First-principles data

Formula & Space group & Functional & Calculated energy gap [eV] \\
\hline
BeMgSi2N4 & Pmn2_1 & hybrid DFT (HSE06) & 5.90 \\